{"formula": "BaYZn2Ge2", "sg": "P-3m1", "case": "on the lattice of BaCaZn2Ge2", "xc": "r2SCAN", "intrinsic resistivity at 300 K [micro-ohm cm]": 107.0}
{"formula": "ordered Rb0.5Na0.5MgSb", "sg": "P4mm", "xc": "PBEsol+D3(BJ)", "average volume per atom [Å3/atom]": 29.1}
{"formula": "InGa3PAs3", "sg": "Amm2", "xc": "sX-LDA", "calculated min. direct gap [eV]": 0.549}
{"formula": "TaMoS3Te", "sg": "P3m1", "case": "-1% biaxial strain in the (0001) plane", "xc": "r2SCAN+rVV10", "remark": "doubtful: a missing or small moment may come from starting with too little spin, or none", "near-Fermi-level density of states (DOS, window half-width ≈ 0.2 eV) [states/eV per atom]": 0.784, "largest atomic spin magnetic moment [μB]": 0.000}